Simulation summary

Calculations on Au on the Zn site (Au(Zn)) in ordered Mg0.75Zn0.25O in C2/m (on 1 of 4 sublattice sites) with r2SCAN meta-GGA yield a substitution energy of 5.2 eV.